{"formula": "2H-carborundum", "case": "+0.75% biaxial strain parallel to (0001)", "xc": "Vashishta (force field)", "E(ε) − E(0) [meV atom⁻¹]": 1.575, "average in-plane stress (σxx + σyy)/2 (tensile > 0) [GPa]": 3.262}